A neutral Te vacancy (V(Te)) in ZrAsTe (Immm) was studied in r2SCAN+rVV10, where its total magnetic moment change ΔM upon vacancy formation equals 0.00 μB.
Within DFT (r2SCAN), a neutral Ca vacancy in Ca2Pt2Ge (C2/c) is found to have a total magnetic moment change ΔM upon vacancy formation of 0.00 μB.
Within DFT (r2SCAN), a neutral In vacancy (V(In)) in InScTe₂ (R-3m) is found to have a total magnetic moment change ΔM upon vacancy formation of 0.00 μB.
Within DFT (r2SCAN), a neutral Cu vacancy (V(Cu)) in GaInCu₂Te₄ (I-4) is found to have a total magnetic moment change ΔM upon vacancy formation of 0.00 μB.
Within r2SCAN+rVV10, a neutral Se vacancy in rock-salt BaSe (Fm-3m) is found to have a total magnetic moment change ΔM upon vacancy formation of 0.96 μB.
Within r2SCAN+rVV10, a neutral Te vacancy in K3Ag4Te4 (Pbam) is found to have a total magnetic moment change ΔM upon vacancy formation of 0.00 μB.
A neutral O vacancy (V(O)) in AlAsO₄ (I-4) was studied in DFT (r2SCAN), where its total magnetic moment change ΔM upon vacancy formation equals 0.00 μB.
A neutral O vacancy (Vac(O)) in V₂TiO₄ (Cmmm) was studied in r2SCAN+U, where its total magnetic moment change ΔM upon vacancy formation equals 0.00 μB.